Computed values

Ag2GeTeO6 (R3) by r2SCAN meta-GGA => density 6.60 g/cm^3, formation energy with respect to competing phases -7 meV per atom, cohesive energy of the solid 3.92 eV/atom
orthorhombic PtSi (Pnma), (210) surface by r2SCAN meta-GGA => surface energy γ 1.32 J/m^2
Ca2LaTaO6 (Pc) by derived from the RPA on formation and cohesion (on r2SCAN's orbitals) => ΔEf per O atom (RPA) -5.68 eV
Mn3Si2Se6 (P-31c, no. 163) by derived from the RPA on the spins' coupling (on r2SCAN+U's orbitals) => RPA stabilisation of the most favourable antiparallel state with respect to the ferromagnet 31 meV per magnetic atom